Simulation summary

## CuNi₄Y₂P₃ [P4̄m2], neutral vacant copper site (Va_Cu), 40-atom simulation cell, with respect to the elemental phases
HSE06 results
remark: doubtful: it includes the strain energy of another functional's geometry
formation energy: -0.6 eV

## Al₃Y₉N₂ [P3̄m1], neutral vacant aluminum site (Va_Al) (site 2 of 2), 28-atom simulation cell, with respect to the elemental phases
r²SCAN+SOC results
remark: doubtful: it includes the strain energy of another functional's geometry
formation energy: 2.8 eV

## InAuPt₂La₃Mg₂ [Amm2], neutral magnesium on the indium site (Mg_In), 36-atom simulation cell, with respect to the elemental phases
r²SCAN+SOC results
remark: doubtful: it includes the strain energy of another functional's geometry
formation energy: 0.4 eV

## Ni₉SiSb₂ [P4/mmm], neutral nickel on the antimony site (Ni_Sb), 48-atom simulation cell, with respect to the elemental phases
SevenNet-0 (machine-learned potential) results
formation energy: 1.0 eV

## Sn₃Ge₇Si₆ [Cm], neutral germanium on the silicon site (Ge_Si) (site 6 of 6), 48-atom simulation cell, with respect to the elemental phases
rev-vdW-DF2 results
remark: doubtful: it includes the strain energy of another functional's geometry
formation energy: 0.0 eV

## Ag₄Ba₂SbAs₃ [P4̄m2], neutral vacant silver site (Va_Ag) (site 3 of 3), 30-atom simulation cell, with respect to the elemental phases
r2SCAN results
formation energy: 0.3 eV

## Hf3TiC2N2 [P4/mmm], neutral Ti-on-Hf antisite (next to 2 C and 4 N), 32-atom cell, from the pure elements
TM results
remark: doubtful: it includes the strain energy of another functional's geometry
formation energy: 0.6 eV

## Ga4Al2P3As3 [Pm], neutral P interstitial, 24-atom cell, from the pure elements
SOGGA11 results
remark: doubtful: it includes the strain energy of another functional's geometry
formation energy: 2.9 eV

## GaIn₇P₄As₄ [Pmm2], neutral oxygen interstitial (Oᵢ), 32-atom simulation cell, with respect to the elemental phases
r²SCAN+D3(BJ)-ATM results
formation energy: -1.4 eV

## SnCu₄Au [F4̄3m], neutral vacant tin site (Va_Sn), 24-atom simulation cell, with respect to the elemental phases
PBEsol results
remark: doubtful
formation energy: 1.6 eV

## ZnCd₂MgS₄ [I4̄], neutral zinc on the magnesium site (Zn_Mg), 32-atom simulation cell, with respect to the elemental phases
r²SCAN+D4 results
remark: doubtful: it includes the strain energy of another functional's geometry
formation energy: 1.4 eV

## V₃TaTi₄C₄ [R3m], neutral vacant carbon site (Va_C) (next to 3 Ti and 3 V), 24-atom simulation cell, with respect to the elemental phases
MS-PBEl results
remark: doubtful: it includes the strain energy of another functional's geometry
formation energy: 2.3 eV

## GaY₆Te₅ [C2/m], neutral vacant yttrium site (Va_Y) (site 2 of 2), 36-atom simulation cell, with respect to the elemental phases
PET-OMAD-S (machine-learned potential) results
formation energy: 2.1 eV

## Pt₁₂Mg₃Ge [P4/mmm], neutral germanium on the platinum site (Ge_Pt) (site 2 of 5), 32-atom simulation cell, with respect to the elemental phases
HSE06 results
remark: doubtful: it includes the strain energy of another functional's geometry
formation energy: 0.5 eV

## Rb4CuSi2O7 [P-1], neutral Rb interstitial, 28-atom cell, from the pure elements
HSE06 results
remark: doubtful: it includes the strain energy of another functional's geometry
formation energy: 0.5 eV

## Zr₃MgC₂ [P6₃/mmc], neutral magnesium on the zirconium site (Mg_Zr) (6-fold site), 36-atom simulation cell, with respect to the elemental phases
r²SCAN+D3(BJ)-ATM results
formation energy: 3.4 eV

## RbSbS2 [P-1], neutral Sb interstitial, 32-atom cell, from the pure elements
SOGGA results
remark: doubtful: it includes the strain energy of another functional's geometry
formation energy: 1.8 eV

## Pd₂LaBaAs₂ [P3̄m1], neutral oxygen interstitial (Oᵢ), 24-atom simulation cell, with respect to the elemental phases
HSE06 results
remark: doubtful: it includes the strain energy of another functional's geometry
formation energy: -2.2 eV

## CaMg2Al2N4 [Cm], neutral Al vacancy (site 2 of 2), 27-atom cell, from the pure elements
HSE06 results
remark: doubtful: it includes the strain energy of another functional's geometry
formation energy: 8.9 eV

## In5AlPSb5 [P1], neutral P-on-Sb antisite (site 2 of 5), 36-atom cell, from the pure elements
r2SCAN results
formation energy: 0.0 eV

## CaSrSi [P31m], neutral calcium on the strontium site (Ca_Sr), 27-atom simulation cell, with respect to the elemental phases
r2SCAN results
remark: doubtful: it includes the strain energy of another functional's geometry
formation energy: 0.0 eV

## BaCrP2O7 [P-1], neutral O vacancy (site 3 of 7), 44-atom cell, from the pure elements
r2SCAN results
formation energy: 4.3 eV

## WK₂O₃S [C2/m], neutral vacant oxygen site (Va_O) (2-fold site), 28-atom simulation cell, with respect to the elemental phases
r²SCAN+rVV10 results
remark: doubtful: it includes the strain energy of another functional's geometry
formation energy: 5.3 eV

## SnIn₂MnO₆ [R3̄], neutral vacant indium site (Va_In), 30-atom simulation cell, with respect to the elemental phases
vdW-DF results
remark: not the ground state; doubtful: it includes the strain energy of another functional's geometry
formation energy: 1.8 eV

## Al₃Pt₂La [P6/mmm], neutral vacant lanthanum site (Va_La), 36-atom simulation cell, with respect to the elemental phases
PBEsol results
formation energy: 4.6 eV

## Al₃Ni₂La [P6/mmm], neutral vacant nickel site (Va_Ni), 54-atom simulation cell, with respect to the elemental phases
PBEsol results
formation energy: 1.4 eV

## CdPb₂SSe₂ [Imm2], neutral cadmium self-interstitial (Cdᵢ), 30-atom simulation cell, with respect to the elemental phases
HSE06 results
remark: doubtful: it includes the strain energy of another functional's geometry
formation energy: 1.9 eV

## Cs₄HClBr₂ [P2/m], neutral vacant hydrogen site (Va_H), 32-atom simulation cell, with respect to the elemental phases
HSE06 results
formation energy: 0.6 eV

## Al₂Ti₃Hf₂C₃ [R3̄m], neutral vacant aluminum site (Va_Al), 40-atom simulation cell, with respect to the elemental phases
r2SCAN results
formation energy: 3.0 eV

## Ru₆ZrP₄ [P6̄m2], neutral vacant ruthenium site (Va_Ru) (11-fold site), 33-atom simulation cell, with respect to the elemental phases
rev-vdW-DF2 results
remark: doubtful: it includes the strain energy of another functional's geometry
formation energy: 1.4 eV

## Li2CrCl4 [C2/c], neutral Li vacancy (6-fold site), 28-atom cell, from the pure elements
HSE06 results
remark: not the ground state; doubtful: it includes the strain energy of another functional's geometry
formation energy: 3.0 eV

## Ga₄Au₇Y₃ [P1̄], neutral vacant yttrium site (Va_Y) (site 2 of 2), 28-atom simulation cell, with respect to the elemental phases
HSE06 results
remark: doubtful: it includes the strain energy of another functional's geometry
formation energy: 3.6 eV